First-principles data

compound; system; theory; remark; solution energy of magnesium for host + rock-salt MgO → Mg-doped host + monoclinic ZrO2 [eV per Mg]; doping-induced change in the vacuum level difference (dopant-side surface minus opposite surface) [eV]
Pca2_1 ZrO2 (100) slab in vacuum (6 cation layers); polar axis along c, 1×2 supercell, clean surfaces, 1 Mg substituting for Zr in the outermost cation layer, 1 O vacancy, both per 51 Å² supercell; r²SCAN+rVV10; "not checked against measurements; the doped film is only metastable"; 0.326; -0.01